DFT results

r2SCAN gives monoclinic Ag3Tl2BiO6 in No. 12 (remark: without LO-TO splitting) an ω_max(Γ) of 538 cm-1.